r2SCAN linear response gives infinite-layer CaCuO2 a spin-wave bandwidth (linear response) of 597 meV and a Curie-Weiss temperature from linear response of -364 K.